First-principles data

According to PET-OMat-S (machine-learned potential), InAlB2P4 (space group Pmm2) (at 5 GPa) (remark: without LO-TO splitting) has a top zone-centre optical mode of 668 cm-1.
According to DFT-PBEsol, VNi<sub>5</sub> (space group F-43m) has a lowest q = 0 optical phonon frequency ν<sub>opt</sub> (minus sign if imaginary) of 46.43 cm-1.